First-principles data

Within r²SCAN, an In atom (bonded to 6 O; to 5 O without the defect; 2.65 Å from the defect) at interstitial H (charge +1; as a hydroxyl; nearest metals In at 2.5 Å, In at 2.6 Å, In at 2.8 Å, Ga at 2.9 Å and In at 3.0 Å) in amorphous In-Ga oxide (In:Ga = 2:1) (remark: not checked against measurements; a learned potential made the glass; includes a lasting rearrangement of the glass; without the cell's charged background, about 0.2 eV higher per unit of positive charge; with the core hole its sign may differ) is found to have an initial-state indium 1s core-electron binding energy minus its mean value in the film without defects of -0.16 eV and an In 1s binding energy shift without final-state effects, relative to the same atom in the absence of the defect of 0.00 eV.
Within r²SCAN+rVV10, monoclinic (P21/c) Hf0.5Zr0.5O2 with Ge on 6.25% of the cation sites and Ce on 6.25% of the cation sites (stress-free, one quasi-random Hf14Zr14Ge2Ce2O64 cell) is found to have an ECN(Ce) of 6.5, a mean bond distance of Ce to its bonded neighbours of 2.240 Å, an ECN(O) of 3.2 and a mean bond distance of O to its bonded neighbours of 2.114 Å.
Y incorporated on the Hf sublattice paired with Sr incorporated on the Hf sublattice in o-HfO$_{2}$ in Pca2$_{1}$, No. 29 (charge 0, spin 1/2, about C1 symmetry, nucleus: Hf with 7 O at 2.02 to 2.25 Å, 4.39 Å from the atom with the most spin) was studied in PBEsol on HSE06 geometries (remark: a lower, rearranged state exists; the electron may be partly the host's own), where its ∫(ρ↑ − ρ↓) dV over the atom's Voronoi cell equals 0.002 electrons.
Within rev-vdW-DF2//r²SCAN+rVV10, the etch step (*Si)2(*SiI)SiI + Cl(g) → (*Si)2SiICl + *SiI• (Cl• breaking the Si-Si dimer bond) on I-terminated Si(100)-(2×1), one I per dimer atom (1.18 nm² slab cell) (remark: not checked against measurements; includes the strain of a crowded layer; without the halogen atom's spin-orbit coupling) is found to have an E$_{ads}$ of the reactant prior to reaction (more negative = stronger binding) of -1.08 eV.
Within DD-PBE0 on HSE06 geometries, a vacancy on the B sublattice paired with Si incorporated on the B sublattice in h-BN (at the measured lattice, charge -1, spin 1/2, about C1 symmetry, nucleus: B with 3 N at 1.40 to 1.47 Å, 1.4 Å from the atom with the most spin) is found to have a ¹¹B isotropic HFCC of -8.92 MHz, an A$_{dip}$(¹¹B) (A∥ = A$_{iso}$ + 2A_dip) of 4.91 MHz, a ¹¹B quadrupolar coupling constant C$_{Q}$ of 3.57 MHz and a ∫(ρ↑ − ρ↓) dV over the atom's Voronoi cell of -0.003 electrons.
The etch step (*O)3Si(OH) + HF(g) + NH3(g) → (*O)3SiF + H2O(g) + NH3(g) (HF replacing OH, with NH3 as the proton's relay) on OH-covered SiO$_{2}$ (101) surface (α-cristobalite model) with 4.9 (Si-O)3Si-OH groups per nm² (1.63 nm² slab cell) was studied in r²SCAN+rVV10 (remark: this method missed its lab check on barriers; a higher saddle may lie on the way; other bonds change too; the saddle covers only a later part of the step), where its activation barrier relative to the adsorbed state equals 1.11 eV and its overall barrier including desorption (largest rise from any state to a later one) equals 1.52 eV.
Bi incorporated on the Y sublattice in cubic Y$_{2}$O$_{3}$ (Y site with O coordination number 6 and average bond distance 2.28 Å, supercell moment 1 μB for charge -1, 0 μB for charge -2, metastable atomic arrangement for charge -2) was studied in HISS (remark: one charge is never the lowest (negative U); such values missed their lab check), where its Franck-Condon photoionization energy for electron release from charge -2 equals 2.53 eV.
Within RPBE on r²SCAN geometries, one impact of a neutral 25 eV Ar atom on clean (110) surface of copper (impacting along the normal, in-plane distances 1.25 Å from the uppermost Cu and 1.01 Å from an Cu 1.1 Å below the top, at 0 K, when the force on the projectile peaks) (remark: not checked against measurements; one trajectory, not a mean) is found to have a PE vs. resting slab + distant projectile of 14.16 eV.
Within harmonic transition-state theory on rev-vdW-DF2, the reaction Ir(CH2CHCH2)* + O* → Ir* + CH2CH(CH2)O* on Ir(100) (remark: this method missed its lab check on barriers; the saddle is only one stage's, and another may be higher; DFT didn't follow the whole path; an earlier saddle may be higher) is found to have a log10(k$_{f}$/s⁻¹) at 200 °C, per site at unit coverages of -0.6, a log10(k$_{f}$/s⁻¹) at 300 °C, per site at unit coverages of 1.7, a log10(k$_{f}$/s⁻¹) at 400 °C, per site at unit coverages of 3.3 and a log10 of the reverse rate coefficient in s⁻¹ per surface site at 300 °C, for unit coverages of the reacting species of 5.1.
Within rev-vdW-DF2, Nb(CH3)3Cl2 adsorbed on Si-terminated NbSi2(10-12) precovered with 3.3 N(CH3)2 per nm² (1.53 nm² cell) (remark: the layer rearranges into a higher form than its reference, and a lower one may exist; the search may have missed a lower arrangement of the layer) is found to have a shortest interfacial Nb–Si bond, adsorbate Nb to surface Si of 2.51 Å, a shortest Nb_ads–Nb_surf distance of 3.28 Å, a shortest interfacial C–Si bond, adsorbate C to surface Si of 1.97 Å, a shortest interfacial C–Nb bond, adsorbate C to surface Nb of 2.58 Å, a shortest interfacial H–Nb bond, adsorbate H to surface Nb of 2.10 Å and a shortest interfacial Cl–Nb bond, adsorbate Cl to surface Nb of 2.54 Å.
Ge at the Σ13 (31-40)[0001] symmetric tilt grain boundary in hcp Ru (substituting on the most compressed Ru site, one solute atom per 0.83 nm²) was studied in r²SCAN (remark: this method missed its lab check), where its E$_{seg}$ vs. substitutional solute in bulk Ru (E$_{seg}$ < 0: segregation favored) equals -0.79 eV.
Within rev-vdW-DF2 on r²SCAN+rVV10 geometries, single Nb atom on freestanding 1T-HfSe$_{2}$ monolayer with two Se vacancies at nearest sites on opposite faces (remark: not checked against measurements; the empty opening is metastable) is found to have an out-of-plane migration barrier through the layer from the landing site of 1.25 eV.
An O atom (bonded to 4 Ga; 3.75 Å from the defect) at an O vacancy (charge 0; the missing O was bonded to 3 Ga; nearest metals Ga at 1.6 Å, Ga at 1.7 Å, Ga at 1.8 Å, Ga at 3.2 Å and Ga at 3.4 Å) in a-Ga$_{2}$O$_{3}$ was studied in LAK on r²SCAN geometries (remark: such values missed their lab check; a learned potential made the glass), where its ¹⁷O quadrupolar coupling constant C_Q equals 2.40 MHz.
An ordered monolayer of the alcohol C10H5F17O (R-OH → RO* + ½ H2, R = 1H,1H,2H,2H-perfluorodecyl) on bare Ta(110) substrate (areal density 3.72 nm⁻², 2-molecule supercell) was studied in r²SCAN+rVV10 on rev-vdW-DF2 geometries (remark: this kind of calculation missed its lab check; such changes were mostly too negative), where its overlayer-induced change in work function ΔW equals -0.25 eV.
Within r²SCAN+rVV10, the reaction Mn* + en(g) → Mn(en)* (en = ethylenediamine) at a top Mn atom (originally bonded to 5 Cl) on MnCl$_{2}$(10-14) surface (1.58 nm² slab cell) (remark: not checked against measurements) is found to have an energy of reaction for ligand uptake of -1.80 eV.
Within a collision-limit estimate on r²SCAN-D4//PBE0-D3(BJ), the gas-phase reaction B(SiH3)3 → B(SiH3)2 + SiH3 (remark: not checked against measurements) is found to have a log10 of an upper bound on the high-pressure rate constant in s⁻¹ at 200 °C of -16.3, a log10 of an upper bound on the high-pressure rate constant in s⁻¹ at 300 °C of -10.2 and a log10 of an upper bound on the high-pressure rate constant in s⁻¹ at 400 °C of -5.9.